Calculated properties

ScZrGe$_{4}$ (scandium zirconium germanide) in No. 38
functional: r²SCAN
quadrupole coupling size (Zr): 7.74 MHz
highest NQR line (Zr): 2.32 MHz

SrNiCuSi in P-3m1
functional: r²SCAN
colour CIELAB (L*): 78
colour CIELAB (a*): 2
colour CIELAB (b*): 12
colour CIELAB (C*): 12

NaBNH$_{5}$ in No. 61
functional: r²SCAN+rVV10
hole mass (along a): 2.3 m_e
hole mass (along c): 8.2 m_e
hole mass (along b): 26 m_e

Ag$_{8}$Zn intermetallic in No. 139
functional: r²SCAN
resistivity times mean free path along worst axis: 9.74 ×10⁻¹⁶ Ω m²